{"formula": "Cs3Au3Bi2", "sg": "Cmce", "xc": "HSE06", "calculated electronic band gap [eV]": 1.52}
{"formula": "yttrium zirconate (Y2Zr2O7)", "sg": "No. 2", "xc": "HSE06", "calculated electronic band gap [eV]": 4.97}